Simulation summary

r2SCAN+rVV10 predicts that monoclinic C2H4F2O6Pb2S2 in C2/c has a F 2p orbital occupancy per atom of 5.6 and a fluorine 2p band centre (filled states only, valence band top at zero) of -3.00 eV.